Simulation summary

double perovskite Ba₂YBiO₆ in Fm3̄m, (111) slab, half a layer of Bi termination above BaO₃
functional: r2SCAN
tensile surface stress averaged over directions: 0.5 N/m

wurtzite indium bismuthide, (101̄0) slab, InBi termination above InBi
functional: r2SCAN+rVV10
tensile surface stress averaged over directions: 0.5 N/m

LaAs2 in P21/c, (12-1) surface, ending in La over LaAs3, from the bulk band edges
functional: r2SCAN+rVV10
ionization energy: 3.70 eV

Zn₁.₅Mg₀.₅PN₃ in Cmc2₁, random substitutional alloy
functional: r2SCAN
mean nearest neighbour distances (Zn–N): 2.04 Å
mean nearest neighbour distances (Mg–N): 2.07 Å

wurtzite BeO in P63mc, vacancy of O next to interstitial H
functional: HSE06
binding energy (positive if they attract) (v_O(+2) + H_i(+1) → v_O–H_i(+3)): -1.13 eV
binding energy (positive if they attract) (v_O(0) + H_i(-1) → v_O–H_i(-1)): 0.73 eV
binding energy (positive if they attract) (v_O(-2) + H_i(-1) → v_O–H_i(-3)): 0.75 eV

Ca2 P2 S6 in P2₁/c, As_{S} center, crystallographic site 4e at (0.27, 0.69, 0.95), synthesis conditions most favoring the defect
functional: r2SCAN with HSE06 band edges
formation energy with Fermi level in mid gap: 1.46 eV

Co1 O6 Ru1 Sr3 in C2/c, (001) slab, O termination above SrCo, from the bulk band edges
functional: r2SCAN+U
electron affinity: 2.49 eV

lanthanum oxyorthosilicate in C2/c, (001) slab, La termination above O
functional: r2SCAN
surface energy: 0.99 J/m2